{"compound": "water-solvated [RuO3(OH)(H2O)] complex", "system": "trigonal bipyramidal, doublet", "method": "ωB97M-V/SMD//B3LYP-D4 with no outer waters", "lowest Wiberg bond order from Ru to oxo": 1.30, "highest Wiberg bond order from Ru to oxo": 1.39, "Wiberg bond order from Ru to hydroxide": 0.68, "Wiberg bond order from Ru to water": 0.17}
{"compound": "Os", "space_group": "P63/mmc", "system": "slip by 1/3[-12-10] on the (10-10) plane, 3% compressive strain normal to the plane, including the work done against the constant normal stress", "method": "r2SCAN", "slip vector length [Å]": 2.738}
{"compound": "adsorbed SiBr2Cl2 on Si-terminated C54-TiSi2(111)", "method": "optB88-vdW//rev-vdW-DF2", "remark": "the same calculation in rev-vdW-DF2 missed its lab check", "adsorption energy (negative if bound) [eV]": -0.56, "formation energy (against HCl(g), SiH4(g), HBr(g) and H2(g)) [eV]": -3.72}
{"compound": "gaseous IrOCl", "system": "name: chlorooxoiridium", "method": "B2GP-PLYP-D3(BJ)//ωB97X-D3(BJ)", "remark": "not checked against measurements; a ground state's spin is unsure; spin-contaminated", "adiabatic electron affinity [eV]": 2.42, "anion vertical detachment energy [eV]": 2.73}
{"compound": "CCHCHCHCCHC/Ir(111) adsorption system", "method": "RPBE//rev-vdW-DF2", "remark": "the same calculation in rev-vdW-DF2 missed its lab check", "formation energy (against CH4(g) and H2(g)) [eV]": 9.11}
{"compound": "amorphous indium gallium zinc oxide with an atomic ratio of In:Ga:Zn = 2:1:1", "system": "O atom (neighbours Ga at 1.91 Å (which has 4 O), Zn at 1.96 Å (4 O), In at 2.24 Å (6 O), In at 2.33 Å (6 O); 2.3 Å from the defect) at an O vacancy (charge +2; the missing O was bonded to 1 In and 2 Ga; nearest metals In at 2.0 Å, Ga at 2.6 Å, Ga at 2.7 Å, Zn at 3.1 Å and Zn at 3.3 Å)", "method": "r2SCAN", "remark": "not checked against measurements; a learned potential made the glass; without the cell's charged background, about 0.2 eV higher per unit of positive charge; with the core hole its sign may differ", "initial-state O 1s binding-energy shift (relative to its element's mean in the defect-free film) [eV]": 0.58, "initial-state O 1s binding-energy shift (relative to the same atom without the defect) [eV]": 0.84}
{"compound": "Zr at the Cu/TaN coincidence phase boundary, (111) plane of Cu against the N-terminated (0001) plane of WC-type TaN", "system": "substituting on the most open Cu site, one solute atom per 0.66 nm², matched at 4:3 surface cells, rotated by 30°, TaN strained by -0.6% and -0.6%", "method": "r2SCAN", "remark": "not checked against measurements; an idealized interface, with no sites tried inside the TaN; the two sides sheared, so it depends on the coverage", "segregation energy from a substitutional site in bulk Cu (negative if bound) [eV]": 0.08}
{"compound": "germanium dangling bond with three germanium neighbors after fluorine addition, close to the interface of Al2O3 with Ge(001)", "system": "bottom interface Ge(001)/Al2O3, no. 2, 0.5 Å on the Ge side", "method": "r2SCAN", "remark": "one site in one model; the site was built around H, so may be tight; a lower structure may be missing; the defect moves or rebonds away from this site; not checked against measurements", "binding energy (positive if bound) relative to interstitial F 7.1 Å into the Ge (Fermi level at the VBM of Ge) [eV]": 1.75, "binding energy (positive if bound) relative to interstitial F 7.1 Å into the Ge (Fermi level at mid-gap of Ge) [eV]": 1.49, "binding energy (positive if bound) relative to interstitial F 7.1 Å into the Ge (Fermi level at the CBM of Ge) [eV]": 1.23}
{"compound": "dissociation of adsorbed AlClI into adsorbed AlCl and I on the Al/Sc-terminated Al3Sc(111) surface", "method": "RPBE//rev-vdW-DF2", "activation barrier from the adsorbed reactant [eV]": 0.05}
{"compound": "a bilayer of α-In2Se3 (fourfold side up) on α-In2Se3 (fourfold side down) in AbBcA BaCcB stacking", "system": "under a vertical pressure of 0.5 GPa, sites lettered from the bottom, anions in capitals", "method": "rev-vdW-DF2", "remark": "not checked against measurements; a layer's own planes slip at some shifts, so it may keep its form only by symmetry", "electrostatic potential step (vacuum above minus below) [mV]": 37.9, "interlayer shear mode of rigid layers [cm-1]": 14.5, "interlayer breathing mode of rigid layers [cm-1]": 24.9, "mean electrostatic potential at the upper layer's atoms minus the lower's [mV]": 38.2}
{"compound": "BaRh3Pb6", "space_group": "Cmcm", "system": "crystal structure from r2SCAN, cell edges c, a, b in order of increasing length", "method": "r²SCAN + SOC", "ballistic conductance per area (across the (001) plane) [×10¹⁵ S/m²]": 0.398, "ballistic conductance per area (across the (100) plane) [×10¹⁵ S/m²]": 0.194, "ballistic conductance per area (across the (010) plane) [×10¹⁵ S/m²]": 0.0978, "ballistic conductance per area (across the (110) plane) [×10¹⁵ S/m²]": 0.190, "ballistic conductance per area (across the (101) plane) [×10¹⁵ S/m²]": 0.362, "ballistic conductance per area (across the (011) plane) [×10¹⁵ S/m²]": 0.393}
{"compound": "Si2H6* dissociation to 2 SiH3* on the Mo(110) surface covered with 4.5 N(CH3)2 per nm²", "system": "slab cell with a surface area of 1.12 nm²", "method": "r²SCAN+rVV10//rev-vdW-DF2", "remark": "the same calculation in rev-vdW-DF2 missed its lab check on clean surfaces' barriers; it may split as it lands; only an estimate, as no saddle converged", "activation barrier from the adsorbed reactant [eV]": 0.70}
{"compound": "dissociation of adsorbed Ti(NH2)Br2 into adsorbed Ti(NH2)Br and Br on the N/Ti-terminated TiN(100) surface", "method": "RPBE//rev-vdW-DF2", "remark": "this method puts whole depositions too far uphill", "reaction energy (each species adsorbed separately) [eV]": 0.50}
{"compound": "gas-phase reaction SiCl3(NMe2) → SiHCl3 + MeN=CH2", "method": "PBE0-D3(BJ)", "magnitude of the transition state's imaginary frequency [cm-1]": 833, "C-H distance in the transition state (breaking bond) [Å]": 1.828, "Si-N distance in the transition state (breaking bond) [Å]": 1.814, "Si-H distance in the transition state (forming bond) [Å]": 1.633}
{"compound": "polar orthorhombic (Pca21) ZrO2 with In on 6.25% of the cation sites and Nb on 6.25% of the cation sites", "system": "zero stress, one Zr28In2Nb2O64 special quasirandom structure (SQS)", "method": "HSE06 on r²SCAN+rVV10 geometries", "remark": "not checked against measurements", "computed band gap (counting any defect levels) [eV]": 4.7}
{"compound": "aqueous [Zn(C6H5N3)(H2O)5]²⁺", "system": "octahedral, singlet, ligand bound by 1 ring N, protonated at ring N; ligand, in any protonation state: benzotriazole", "method": "ωB97M-V/SMD//B3LYP-D4 with no outer waters", "HOMO energy [eV]": -9.336, "LUMO energy (may be a diffuse state) [eV]": 0.185, "continuum solvation energy [kJ/mol]": -810.6, "dipole moment (about the center of mass) [D]": 12.23}
{"compound": "amorphous Al2O3 between Mo(110) electrodes", "system": "O atom (bonded to 3 Al at 1.75 to 1.85 Å; 3.2 Å into the amorphous Al2O3 from the electrode's outer plane) in a stack", "method": "PBEsol ΔSCF on r²SCAN geometries", "remark": "atoms' shifts narrowly missed their lab check; one small model of the interface; the stack has a lower, rebuilt form; the shift's zero is unsure by a few tenths of an eV", "core-level O 1s binding-energy shift (relative to the mean line 3 to 5.5 Å from the metal in the amorphous Al2O3) [eV]": -0.21, "initial-state part of the O 1s shift (relative to the mean line 3 to 5.5 Å from the metal in the amorphous Al2O3) [eV]": -0.50, "final-state (screening) part of the O 1s shift (relative to the mean line 3 to 5.5 Å from the metal in the amorphous Al2O3) [eV]": 0.29}
{"compound": "amorphous indium gallium zinc oxide with an atomic ratio of In:Ga:Zn = 5:1:3", "system": "In atom (bonded to 6 O; 2.38 Å from the defect) at an O vacancy (charge +2; the missing O was bonded to 4 In; nearest metals In at 2.2 Å, In at 2.4 Å, In at 2.4 Å, In at 2.4 Å and Zn at 3.6 Å)", "method": "r2SCAN", "remark": "such values missed their lab check, which had only other elements; a learned potential made the glass", "quadrupole coupling C_Q of ¹¹⁵In [MHz]": 181, "field-gradient asymmetry η": 0.16}
{"compound": "GaN(0001) 2×2 (N adatoms, H-covered)", "system": "neutral Y atom on Ga's site, in-plane supercell area 1.05 nm²", "method": "r²SCAN+rVV10", "Bader charge of the Y atom (in the top atomic layer (a covered site)) [e]": 2.01, "Bader charge of the Y atom (in the top atomic layer (a site that bears an adatom)) [e]": 2.08, "Bader charge of the Y atom (in the third atomic layer) [e]": 2.03, "Bader charge of the Y atom (in the fifth atomic layer) [e]": 1.99}
{"compound": "aqueous cleavage of the Ga-O bond of Ga(OH)2(H2O)-OZn(OH)(H2O)2 (a cluster model of an oxide of In, Ga, Zn or Sn, such as IGZO or ITO) by oxalic acid", "system": "3 additional explicit water molecules, 1 M etchant, pathway in which the metal first binds the incoming group", "method": "PBE0-D3(BJ)/SMD//B3LYP-D4", "remark": "this method missed its lab check; the change with temperature is unreliable; rough, as its top isn't a saddle; the metal has fewer neighbors than in many solids, so may react far more easily than its film; the metal may hold too few waters; ωB97M-V's barriers on metals are below measured ones; forms with a further bridge, which can be much lower, were left out", "log10 of the Eyring rate per bond in s⁻¹ (80 °C, 1 mol/L of etchant)": 7.5}
{"compound": "boron-doped zinc blende AlN, 2.08 at.% on the cation sublattice", "system": "zero stress, one Al47BN48 special quasirandom structure (SQS)", "method": "LDA", "remark": "not checked against measurements", "lattice constant a [Å]": 4.327}
{"compound": "(0001) surface of β-Si3N4 terminated by OH (6.0 nm⁻²) and NH (6.0 nm⁻²)", "system": "etch step (*N)2(*NH)Si(OH) + HCl(g) → (*N)2SiCl(OH)···*NH2 (HCl adding across the Si-N back bond (to *NH)), A_cell = 1.50 nm²", "method": "r²SCAN+rVV10", "remark": "the surface is metastable, as it has a lower form", "zero-point correction to the adsorption energy before reaction [eV]": 0.05}
{"compound": "Ru–Sn pair (neutral atoms, isolated)", "system": "putative electronic ground state", "method": "scalar-relativistic r²SCAN", "highest occupied orbital energy (0.8 Å apart) [eV]": -5.05, "highest occupied orbital energy (0.9 Å apart) [eV]": -5.16, "highest occupied orbital energy (1 Å apart) [eV]": -4.79, "highest occupied orbital energy (1.1 Å apart) [eV]": -4.58, "highest occupied orbital energy (1.2 Å apart) [eV]": -4.15, "highest occupied orbital energy (1.3 Å apart) [eV]": -4.08}
{"compound": "Ge", "system": "V_Ge-C_Ge complex, total spin moment of 0 μB in the 0 charge state and 1 μB in the -1 charge state", "method": "HISS", "remark": "the spin is unsure; may be a broken-symmetry spin state; from an extrapolated curve; such barriers missed their lab check, and real ones can be far lower", "classical capture barrier from the configuration-coordinate curves (hole capture at charge -1) [eV]": 0.07}